Computed values

Task: estimate the DD-PBE0 on HSE06 geometries result for interstitial Ag in alpha-quartz SiO2 (space group P3221) (charge +2, spin 1/2, about C2 symmetry, nucleus: O with 2 Si at 1.69 Å and 1 Ag at 2.06 Å, 2.06 Å from the atom with the most spin, mean of 2 alike).
Answer: isotropic part of the ¹⁷O hyperfine tensor -49.3 MHz, anisotropic ¹⁷O hyperfine coupling constant b (A∥ = a + 2b) -22.0 MHz, e²qQ/h for ¹⁷O 6.15 MHz and local spin population from Voronoi analysis 0.120 electrons

Q: What does PBEsol on HSE06 geometries give for La$_{\mathrm{Hf}}$-H$_{\mathrm{i}}$ in baddeleyite-type HfO$_{2}$ (charge +1, spin 1/2, about C1 symmetry, nucleus: O with 2 Hf at 2.05 to 2.10 Å, 1 O at 2.09 Å and 1 La at 2.34 Å, with the most spin)?
A: The isotropic part of the ¹⁷O hyperfine tensor is -37.1 MHz, the anisotropic ¹⁷O hyperfine coupling constant b (A∥ = a + 2b) is -66.5 MHz, the e²qQ/h for ¹⁷O is -6.22 MHz and the local spin population from Voronoi analysis is 0.413 electrons.

Task: estimate the DD-PBE0 on HSE06 geometries result for the Cu$_{\mathrm{Al}}$ defect in α-Al$_{2}$O$_{3}$ (charge -1, spin 1/2, about C1 symmetry, nucleus: O with 4 Al at 1.84 to 2.01 Å, 4.18 Å from the atom with the most spin).
Answer: isotropic part of the ¹⁷O hyperfine tensor -2.11 MHz, anisotropic ¹⁷O hyperfine coupling constant b (A∥ = a + 2b) -0.56 MHz, e²qQ/h for ¹⁷O 2.33 MHz and local spin population from Voronoi analysis 0.003 electrons